Simulation summary

Formula  Functional  Spacing [Å]
Rh(001) on LaAlO3(11−20) (rhombohedral perovskite structure)  r2SCAN+rVV10  1.75